{"formula": "Si(100)-(2×1), with one H on each dimer atom", "case": "etch step (*Si)2(*SiH)SiH + NH3(g) → (*Si)2SiH(NH2) + *SiH2 (NH3 breaking the Si-Si dimer bond), 1.18 nm² cell", "xc": "ωB97M-V//r²SCAN+rVV10 with a CCSD(T) cluster correction", "remark": "r2SCAN+rVV10 missed its lab check on barriers", "reaction barrier with respect to the adsorbed reactant [eV]": 1.12, "transition state energy with respect to the separated reactants [eV]": 0.88, "transition-state energy relative to the final state, E_TS − E_FS [eV]": 1.27, "effective barrier, defined as the largest rise from any state to a later state [eV]": 1.12}
{"formula": "TiN(111), with a full layer of O in the places of the next N, and H on one O in three, carrying the product of Mo(CO)6 → Mo(CO)5* + CO", "case": "reaction Mo(CO)5* + H2 → Mo(CO)5(H2) (which leaves the surface), 0.93 nm² cell", "xc": "RPBE//r²SCAN+rVV10", "remark": "not checked against measurements; the precursor's own reaction is doubtful", "energy barrier with respect to the adsorbed state [eV]": 0.27, "E_TS relative to the separated reactants [eV]": 0.31, "final-state energy with products adsorbed, relative to reactants at infinite separation [eV]": -0.31}
{"formula": "Ge(100)-(2×1) with two H per dimer, one on each dimer atom", "case": "reaction SiH4 → SiH3* + H*, slab cell with a surface area of 1.28 nm²", "xc": "rev-vdW-DF2//r²SCAN+rVV10", "remark": "r2SCAN+rVV10 missed its lab check on barriers", "energy barrier with respect to the adsorbed state [eV]": 1.69, "E_TS relative to the separated reactants [eV]": 1.50}
{"formula": "hydroxylated monoclinic ZrO₂ (-111) surface with a bridging OH density of 4.5 nm⁻²", "case": "reaction HfCp(OMe)3 → Hf(C5H5)(OMe)2* + OMe* (with one of the surface's OH pulled off it and onto the Hf; HfCp(OMe)3 = (cyclopentadienyl)trimethoxohafnium), slab cell with a surface area of 1.33 nm²", "xc": "ωB97M-V//r²SCAN+rVV10", "remark": "r2SCAN+rVV10 missed its lab check on barriers; includes a rearrangement of the surface", "energy barrier with respect to the adsorbed state [eV]": 1.20}
{"formula": "fluorine-functionalized amorphous Al₂O₃ at a coverage of 7.2 F/nm²", "case": "reaction MoF6 → MoF5* + F*, slab cell with a surface area of 1.11 nm²", "xc": "r²SCAN+rVV10", "remark": "this method missed its lab check on barriers; a lower, reacted state exists; includes a rearrangement of the surface; one patch of a glass that a learned potential made; the slab has a lower form", "energy barrier with respect to the adsorbed state [eV]": 0.15}
{"formula": "a-Si₃N₄ with 4.3 NH₂/nm² and 4.3 NH/nm²", "case": "reaction NH2* + benzotriazole → C6H4N3* + NH3, slab cell with a surface area of 1.16 nm²", "xc": "rev-vdW-DF2//r²SCAN+rVV10", "remark": "r2SCAN+rVV10 missed its lab check on barriers; its edge-sharing tetrahedra may be unusually reactive; one patch of a glass that a learned potential made; the saddle may be that of another motion; the slab has a lower form", "energy barrier with respect to the adsorbed state [eV]": 1.13, "E_TS relative to the separated reactants [eV]": 0.10}
{"formula": "amorphous SiO2 with 4.1 OH per nm²", "case": "reaction O-H* + BCl3 → O-BCl2* + HCl, 1.45 nm² cell", "xc": "HSE06-D3(BJ)//r²SCAN+rVV10", "remark": "r2SCAN+rVV10 missed its lab check on barriers; one patch of a glass that a learned potential made; the slab has a lower form", "energy barrier with respect to the adsorbed state [eV]": 0.38, "E_TS relative to the separated reactants [eV]": -0.49}
{"formula": "(2×2) oxygen-covered Ru(0001) surface (¼ ML in threefold hcp sites)", "case": "reaction aniline → NHPh* + H* (by N-H scission, on the surface's metal atoms), slab cell with a surface area of 1.01 nm²", "xc": "r²SCAN+rVV10", "remark": "this method missed its lab check on barriers", "energy barrier with respect to the adsorbed state [eV]": 1.49, "E_TS relative to the separated reactants [eV]": -0.28}
{"formula": "H-precovered 4H-SiC(000-1) surface with bilayer steps, bare only where the reaction needs open sites", "case": "reaction N2(g) → N2* (addition to dangling bonds; one N atom bonds to each site) at an atom of a step's edge and the lower terrace's nearest (bare Si and bare C), lateral cell area of 2.62 nm²", "xc": "RPBE//r²SCAN+rVV10", "remark": "r2SCAN+rVV10 missed its lab check on barriers; a barrierless path may exist", "activation energy with respect to the adsorbed reactant [eV]": 0.18, "E_TS relative to separated reactants [eV]": 0.23, "reverse barrier height E_b,rev [eV]": 0.34, "energetic span of the reaction path (largest rise from any state to a later one) [eV]": 0.23}
{"formula": "2×1 reconstruction of the clean Si(001) surface", "case": "reaction P (adatom) + Si (top layer) → P (top layer) + Si (adatom) (an adatom's exchange into the top layer), lateral cell area of 2.36 nm²", "xc": "rev-vdW-DF2//r²SCAN+rVV10", "remark": "not checked against measurements; a bare dimer is flat rather than buckled in some state; a lower path may exist; a structure isn't fully relaxed; its electronic state is in doubt; the path was followed in a higher electronic state", "forward activation energy [eV]": 1.67, "reverse barrier height E_b,rev [eV]": 1.24}
{"formula": "bare m-HfO₂(001) surface", "case": "etch step HBr(g) → Br (on 2 Hf) + H (on 1 O) (HBr splitting its H-Br bond, starting over Hf and O), A = 1.06 nm² per surface cell", "xc": "r²SCAN+rVV10", "remark": "not checked against measurements; no saddle was found; the surface is metastable, as it has a lower form", "energy barrier from the start of the reaction path [eV]": 0.00}
{"formula": "amorphous MoO3 with 4.1 OH per nm² (a model of molybdenum's native oxide)", "case": "reaction Mo(NMe2)4 → Mo(NMe2)3* + NMe2* (with one of the surface's O pulled off it and onto the Mo; Mo(NMe2)4 = tetrakis(dimethylamido)molybdenum), 1.46 nm² cell", "xc": "rev-vdW-DF2//r²SCAN+rVV10", "remark": "r2SCAN+rVV10 missed its lab check on barriers; from a constrained structure, not a true saddle; its electronic state is in doubt; one patch of a glass that a learned potential made", "energy barrier with respect to the adsorbed state [eV]": 2.01, "E_TS relative to the separated reactants [eV]": -1.15}
{"formula": "bare c(4×4)β-reconstructed GaAs(001) surface", "case": "reaction Ga(C2H5)3(g) → Ga(C2H5)2* + C2H5* (dissociative adsorption) at the two atoms of one dimer (bare As and bare As), dimer at the centre of its block, simulation cell of 1.28 nm²", "xc": "r²SCAN+rVV10", "remark": "this method missed its lab check on barriers", "activation energy with respect to the adsorbed reactant [eV]": 1.32, "E_TS relative to separated reactants [eV]": 0.50, "reverse barrier height E_b,rev [eV]": 2.06, "energetic span of the reaction path (largest rise from any state to a later one) [eV]": 1.32}
{"formula": "clean W(110)", "case": "reaction Si(nPr)(OMe)3 → C6H15O3Si* + H* (by C-H scission; Si(nPr)(OMe)3 = trimethoxy(propyl)silane), slab cell with a surface area of 1.13 nm²", "xc": "r²SCAN+rVV10", "remark": "this method missed its lab check on barriers; the adsorbed molecule has a nearly broken bond", "energy barrier with respect to the adsorbed state [eV]": 0.49}
{"formula": "H-covered diamond(001)-2×1", "case": "reaction CH3(g) + H* → CH4(g) (abstraction by a radical) at a surface C atom, 1.01 nm² cell", "xc": "ωB97M-V//r²SCAN+rVV10", "remark": "r2SCAN+rVV10 missed its lab check on barriers", "activation energy with respect to the adsorbed reactant [eV]": 0.60, "E_TS relative to separated reactants [eV]": 0.47, "reverse barrier from the adsorbed products [eV]": 0.67, "E_a,overall incl. desorption (largest energy increase from any state to a later one) [eV]": 0.60}
{"formula": "H-terminated Si₀.₅Ge₀.₅(100)-(2×1) with one H per dimer atom", "case": "etch step H2O2(g) → H2O (near the surface, with no covalent bond to it) + O (on the site's neighbour Si and a further Ge), with the surface's Si-Ge parted (the first reaction of H2O2 near the Si-Si back bond of (*Ge)(*GeH)(*Si)SiH), at a site with one Si that starts bonded to Si at 2.36, Si at 2.36, Si at 2.39 and Ge at 2.41 Å, 1.22 nm² cell", "xc": "HSE06-D3(BJ)//r²SCAN+rVV10 with a ωB97M-V cluster correction", "remark": "r2SCAN+rVV10 missed its lab check on barriers; another bond may react more easily; one random arrangement of the alloy", "reaction barrier measured from the adsorbed initial state [eV]": 1.33, "TS energy relative to isolated reactants [eV]": 1.05, "back-reaction barrier [eV]": 5.31, "overall E_a (max. rise from any state to a later state) [eV]": 1.33}